the reactant complex of the gas-phase ligand exchange SiH2I2 + AlI3 → SiHI3 + AlHI2, singlet by ωB97X-D3(BJ) => Al-H distance (bond that the reaction forms) 3.40 Å, Al-H Mayer bond order (bond that the reaction forms) 0.00